Task: estimate the TASK result for a near-interface O vacancy with added NH, for a-Al₂O₃ on a-SiO₂ (depth in a-Al₂O₃ = 1.2 Å, relative to interface 1) (remark: one site in one model; a metastable level in HSE06; the glass itself may hold the carrier; the passivant doesn't stay bonded at the defect; the same calculation in HSE06 missed its lab check).
Answer: (+2/+1) charge transition level above the a-Al₂O₃ VBM 0.45 eV and (+1/0) charge transition level above the a-Al₂O₃ VBM 0.32 eV